First-principles data

formula; space group; system; theory; result
tetragonal CoPd₂ intermetallic; I4/mmm; (001) surface plane, 5.5-Å-thick slab; PBEsol+DMFT; "max. long-lived d moment (PM state) 1.887 μB; largest unscreened (instantaneous) d-shell local moment 2.001 μB"
tetragonal AuAl intermetallic; P4/nmm; (001) surface plane, 15.8-Å-thick slab; r²SCAN+D4; surface energy per unit area 1.19 J m⁻²
tetragonal MgSc₂Ir intermetallic; P4/mmm; -; DFT-r2SCAN; atomic volume 20.4 Å³ per atom
hexagonal Y₃CBi(101̄0) surface; P6₃/mmc; 11.7-Å-thick slab; DFT (LDA); mean density of states in a window of roughly ±0.2 eV centred on EF 0.976 states/eV per atom